DFT results

formula & method & remark & thermodynamic energy threshold E$_{thr}$ at 0 K [eV] \\
\hline
gas-phase electron-impact dissociative ionization TaO$_{2}$H + e⁻ → H⁺ + TaO$_{2}$ + 2e⁻ & B2GP-PLYP-D3(BJ)//ωB97X-D3(BJ) & not checked against measurements & 16.51 \\